First-principles data

CuNiO2 (C2/m), +1% biaxial strain in the (001) plane by PET-OMat-S (machine-learned potential) → cell volume per atom 10 A^3/atom
W2IrRh5 (Amm2) by hybrid DFT (HSE06) → cell volume per atom 14 A^3/atom
WTi3C4 (P-6m2) by BEEF-vdW → cell volume per atom 11 A^3/atom
TiIrAs (P-62m) by DFT (PBEsol) → lowest zone-centre optic mode frequency (negative when imaginary) 55.76 cm⁻¹
Na2Li2PtO4 (C2/m) by mBEEF (remark: doubtful: the cell isn't fully relaxed) → formation energy from the elements -1.6 eV per atom
Zr3GaC (Pm-3m) by hybrid DFT (HSE06) → bulk elastic modulus 148 GPa
MoZnAl2 (I-4m2) by PET-OMat-S (machine-learned potential) → Voigt–Reuss–Hill shear modulus 97.83 GPa, aggregate Young's modulus Y (VRH) 236.4 GPa, elastic stiffness constant C11 240.8 GPa, elastic stiffness constant C12 115.9 GPa, elastic stiffness constant C13 60.66 GPa, elastic stiffness constant C33 261.6 GPa
CdZn2S2Se (Imm2) by DFT (r2SCAN) → static relative permittivity 9
wurtzite CdO, +4.5% (10-10) biaxial strain, out-of-plane dimension fixed by r2SCAN+D4 → elastic strain energy 39.50 meV per atom, mean in-plane normal stress in the tension-positive convention 8.090 GPa
Ag2SbAlS4 (I-4) by DFT (PBEsol) → formation energy from the elements -0.4 eV per atom
ZnSnTeO6 (P312) by DFT (PBEsol) (remark: without LO-TO splitting) → maximum zone-center phonon frequency (no LO-TO splitting) 644 cm⁻¹
NbVS3Te (P3m1) by optB88-vdW → electronic DOS in a window of about ±0.2 eV centered on the Fermi energy 0.601 states/eV per atom, spin polarisation in the vicinity of the Fermi level 6.93 %, highest spin moment of any atom 0.833 μ_B